{"formula": "Ga₃In₅Se₈", "sg": "P3m1", "case": "+2.4% shear strain between [0001] and [1-100]", "xc": "rev-vdW-DF2", "strain energy per atom [meV/atom]": 0.468, "shear stress component [GPa]": 0.221}
{"formula": "LiOH (lithium hydroxide)", "sg": "P4/nmm", "case": "-1% biaxial strain in the (001) plane", "xc": "PET-OMat-S+D3(BJ) (machine-learned potential)", "strain energy per atom [meV/atom]": 0.596, "mean in-plane normal stress in the tension-positive convention [GPa]": -1.066}
{"formula": "BaCaO₆Ti₂", "sg": "Imm2", "case": "-2% biaxial strain in the (001) plane", "xc": "rigid-ion Morse (force field)", "remark": "doubtful", "strain energy per atom [meV/atom]": 11.24, "mean in-plane normal stress in the tension-positive convention [GPa]": -7.633}
{"formula": "MoN₂Ti", "sg": "P6̄", "case": "+1% uniaxial strain along [11-20]", "xc": "r²SCAN", "strain energy per atom [meV/atom]": 1.152, "applied uniaxial stress (σ > 0 for tension) [GPa]": 3.730}